Computed values

Task: estimate the AM05 result for trigonal Mg5ZnS2Te4 (P3m1) (+2.4% equibiaxial strain in (0001)).
Answer: energy relative to the unstrained structure 7.652 meV per atom and mean in-plane stress σ∥ (positive = tensile) 1.684 GPa

Q: What does MACE-MPA-0+D3(BJ) (machine-learned potential) give for β-copper mercury iodide (I-42m) (+1.5% uniaxial deformation along [001])?
A: The energy relative to the unstrained structure is 0.265 meV per atom and the uniaxial stress σ (positive in tension) is 0.178 GPa.

Q: What does MACE-MPA-0 (machine-learned potential) give for cubic magnesium peroxide ((001) plane strained biaxially by -1.5%, remaining dimensions unchanged)?
A: The energy relative to the unstrained structure is 3.798 meV per atom and the mean in-plane stress σ∥ (positive = tensile) is -4.221 GPa.

Task: estimate the PBEsol result for ZnO (I4cm) (-3% biaxial strain in the (110) plane).
Answer: energy relative to the unstrained structure 18.69 meV per atom and mean in-plane stress σ∥ (positive = tensile) -6.947 GPa

Task: estimate the optB88-vdW result for SiCN2 (Pmn21) (+2% biaxial strain in the (001) plane).
Answer: energy relative to the unstrained structure 10.37 meV per atom and mean in-plane stress σ∥ (positive = tensile) 8.423 GPa

Q: What does Tersoff (force field) give for SiGe (P21) (-3% uniaxial strain along [100])?
A: The energy relative to the unstrained structure is 4.671 meV per atom and the uniaxial stress σ (positive in tension) is -2.437 GPa.

Task: estimate the PET-OMAD-S (machine-learned potential) result for orthorhombic Au5Ag (Cmmm) (+1% uniaxial deformation along [010]).
Answer: energy relative to the unstrained structure 0.273 meV per atom and uniaxial stress σ (positive in tension) 0.527 GPa

Q: What does r²SCAN give for cubic LaInF6 (Fm-3m) (+2% equibiaxial strain in (001))?
A: The energy relative to the unstrained structure is 10.24 meV per atom and the mean in-plane stress σ∥ (positive = tensile) is 3.634 GPa.

Task: estimate the PBEsol result for beta-gallium(III) nitride (applied [110]–[001] shear of +1.2%).
Answer: energy relative to the unstrained structure 0.772 meV per atom and shear stress 1.810 GPa

Q: What does PET-OMAD-S (machine-learned potential) give for monoclinic Cs3RbLi2P2 (Pm) (-3% uniaxial deformation along [100])?
A: The energy relative to the unstrained structure is 1.027 meV per atom and the uniaxial stress σ (positive in tension) is -0.272 GPa.

Q: What does PET-OMat-S (machine-learned potential) give for rhombohedral In7P2As2Sb3 (R3m) (+2.4% uniaxial deformation along [0001])?
A: The energy relative to the unstrained structure is 4.031 meV per atom and the uniaxial stress σ (positive in tension) is 1.696 GPa.

Q: What does GFN1-xTB (tight binding) give for rhombohedral Ga2Al2BP5 (R3m) (+1.5% equibiaxial strain in (10-10))?
A: The energy relative to the unstrained structure is 4.068 meV per atom and the mean in-plane stress σ∥ (positive = tensile) is 2.161 GPa.

Q: What does BEEF-vdW give for rhombohedral ZnAlAsSe (R3m) (-1% equibiaxial strain in (0001))?
A: The energy relative to the unstrained structure is 2.089 meV per atom and the mean in-plane stress σ∥ (positive = tensile) is -1.357 GPa.

Q: What does r²SCAN give for triclinic Bi2In2S5O (P1) (-1.5% equibiaxial strain in (010))?
A: The energy relative to the unstrained structure is 3.160 meV per atom and the mean in-plane stress σ∥ (positive = tensile) is -1.452 GPa.

Task: estimate the WC result for gahnite (zinc aluminate) (-1.5% uniaxial deformation along [110]).
Answer: energy relative to the unstrained structure 1.851 meV per atom and uniaxial stress σ (positive in tension) -4.141 GPa

Q: What does PET-OMat-S (machine-learned potential) give for Nb3B4 (Immm) (+3% shear strain between [010] and [001])?
A: The energy relative to the unstrained structure is 6.537 meV per atom and the shear stress is 6.565 GPa.

Q: What does r²SCAN give for rhombohedral Mg2CdZnO4 (R-3m) (+3% uniaxial deformation along [0001])?
A: The energy relative to the unstrained structure is 7.852 meV per atom and the uniaxial stress σ (positive in tension) is 8.226 GPa.

Task: estimate the PET-OMAD-S (machine-learned potential) result for orthorhombic Si3CSn2 (Imm2) (-0.75% equibiaxial strain in (100)).
Answer: energy relative to the unstrained structure 1.102 meV per atom and mean in-plane stress σ∥ (positive = tensile) -1.135 GPa

Task: estimate the PBEsol result for monoclinic RbK2TlBr4 (P2/m) (+1.2% equibiaxial strain in (001)).
Answer: energy relative to the unstrained structure 0.593 meV per atom and mean in-plane stress σ∥ (positive = tensile) 0.216 GPa

Q: What does r²SCAN give for trigonal GeSiC (P3m1) (-3% uniaxial deformation along [0001]) (remark: doubtful)?
A: The energy relative to the unstrained structure is 10.76 meV per atom.

Task: estimate the rVV10 result for monoclinic BiSbTe5 (Cm) (-2% uniaxial deformation along [010]).
Answer: energy relative to the unstrained structure 1.804 meV per atom and uniaxial stress σ (positive in tension) -0.785 GPa

Q: What does GFN1-xTB (tight binding) give for tetragonal VPd7 (I4/mmm) (ε = +2% along [110], all other strain components zero)?
A: The energy relative to the unstrained structure is 3.830 meV per atom and the uniaxial stress σ (positive in tension) is 3.659 GPa.

Task: estimate the r²SCAN result for monoclinic In2Ti2O7 (C2/m) ((001) plane strained biaxially by -3%, remaining dimensions unchanged).
Answer: energy relative to the unstrained structure 27.47 meV per atom and mean in-plane stress σ∥ (positive = tensile) -11.33 GPa

Task: estimate the PBEsol result for monoclinic Zn3SSeTe (Cm) (applied [001]–[010] shear of +3.38%).
Answer: energy relative to the unstrained structure 3.179 meV per atom and shear stress 1.316 GPa

Q: What does vdW-DF-C09 give for TiPdGe (F-43m) (+0.75% biaxial strain in the (110) plane)?
A: The energy relative to the unstrained structure is 1.178 meV per atom and the mean in-plane stress σ∥ (positive = tensile) is 1.503 GPa.

Task: estimate the PET-OMat-S (machine-learned potential) result for orthorhombic Ca2PdNiZn (Imm2) (+3% equibiaxial strain in (001)).
Answer: energy relative to the unstrained structure 9.610 meV per atom and mean in-plane stress σ∥ (positive = tensile) 2.462 GPa

Task: estimate the PBEsol result for wurtzite zinc(II) selenide (P6_3mc) (+1% uniaxial deformation along [11-20]).
Answer: energy relative to the unstrained structure 0.473 meV per atom and uniaxial stress σ (positive in tension) 0.764 GPa

Q: What does AM05 give for trirutile MgBi2O6 (+2% uniaxial deformation along [001])?
A: The energy relative to the unstrained structure is 3.063 meV per atom and the uniaxial stress σ (positive in tension) is 3.916 GPa.

Task: estimate the LDA result for monoclinic ScInW2N6 (Pm) ((100) plane strained biaxially by -3%, remaining dimensions unchanged).
Answer: energy relative to the unstrained structure 28.23 meV per atom and mean in-plane stress σ∥ (positive = tensile) -11.00 GPa

Q: What does r²SCAN give for tetragonal sodium zinc arsenate (I-4) (+2% uniaxial deformation along [100])?
A: The energy relative to the unstrained structure is 0.570 meV per atom and the uniaxial stress σ (positive in tension) is 0.652 GPa.

Q: What does PBEsol give for alpha-silver gallium oxide (-3% uniaxial deformation along [1-100])?
A: The energy relative to the unstrained structure is 7.586 meV per atom and the uniaxial stress σ (positive in tension) is -6.443 GPa.

Q: What does r²SCAN give for Th2N2Se (P-3m1) (+1% uniaxial strain along [1-100])?
A: The energy relative to the unstrained structure is 0.951 meV per atom and the uniaxial stress σ (positive in tension) is 1.498 GPa.